crystal  symmetry  system  method  remark  result  expt.
rock-salt americium(II) oxide  -  -  DFT-r2SCAN  with spin-orbit coupling  energy above the lowest-energy combination of other phases 43 meV/atom  -
B<sub>4</sub>AsP<sub>3</sub>  P-43m, #215  temperature: 300  DFT-r2SCAN  -  r2SCAN-BTE phonon thermal conductivity at room temperature, maximised over all directions 334.90 W m⁻¹ K⁻¹; isotopically pure average lattice thermal conductivity at room temperature (r2SCAN, BTE) 354.49 W m⁻¹ K⁻¹; proportion of heat-carrying phonon scattering due to four-phonon interactions in an r2SCAN BTE calculation at room temperature 2.7 %; cutoff MFP giving half of the total lattice thermal conductivity at room temperature by the BTE with the r2SCAN meta-GGA 865.9 nm; lattice contribution to the thermal conductivity along a at room temperature (Boltzmann transport, r2SCAN functional) 334.90 W m⁻¹ K⁻¹; BTE-calculated b-direction phonon thermal conductivity κ<sub>ph</sub> at room temperature in r2SCAN 334.90 W m⁻¹ K⁻¹  -
Sn<sub>2</sub>Al<sub>7</sub>GeSiSb<sub>7</sub>  P3m1, #156  -  r2SCAN+rVV10  -  bulk modulus B 57 GPa  -
CsKSb  Pnma  temperature: 300  Boltzmann equation in r2SCAN+rVV10  -  average κ<sub>lat</sub> (r2SCAN+vdW, 300 K) 0.35 W m⁻¹ K⁻¹; smallest principal value of the lattice thermal conductivity tensor at room temperature from the Boltzmann transport equation with r²SCAN 0.34 W m⁻¹ K⁻¹; κ<sub>L</sub> anisotropy (max/min) at room temperature from the r²SCAN phonon BTE 1.10; mean ratio of phonon line width to phonon frequency at room temperature (DFT-BTE, r2SCAN) 5.84 %; off-diagonal fraction κ<sub>OD</sub>/κ<sub>L</sub> at room temperature (BTE, r2SCAN) 34.61 %  -
Ba<sub>2</sub>GeAs<sub>2</sub>P<sub>2</sub>  I2<sub>1</sub>2<sub>1</sub>2<sub>1</sub>, #24  -  DFT-r2SCAN  -  elastic shear modulus 25 GPa; Young's modulus 62 GPa  -
ZnGaAlO4  Imma  (110) surface  DFT-r2SCAN  -  E<sub>vac</sub> − E<sub>VBM</sub> 6.26 eV  -
Ti<sub>4</sub>Sc<sub>2</sub>O<sub>11</sub>  C2/c, #15  -  Meep, on r2SCAN with the gap of HSE06  -  efficiency of one zone of a flat lens at a wavelength of 365 nm 87 %  -
titanium trisulphide  P2<sub>1</sub>/m, #11  -  rev-vdW-DF2  -  ρ 3.25 g/cm3; energy above the lowest-energy combination of other phases -40 meV/atom  density 3.25 g/cm³ (x-ray)
MgErRbBr<sub>6</sub>  P312, #149  -  HSE06, on the structure from r2SCAN+rVV10  -  optical dielectric constant ε<sub>∞</sub> calculated with HSE06 2.81  -
Hf<sub>2</sub>CN<sub>2</sub>F<sub>6</sub>  Cmmm, #65  -  r2SCANh, of the electrons alone, at long wavelengths  -  birefringence δ 0.404; refractive index 1.568  -
Al<sub>3</sub>In<sub>3</sub>Sc<sub>2</sub>S<sub>12</sub>  P312, #149  -  DFT-r2SCAN  -  volume 31.2 Å³ per atom  -
bismuth orthoborate  Cc, #9  -  DFT-HSE06  -  calculated minimum vertical gap between the valence and conduction bands 4.83 eV  -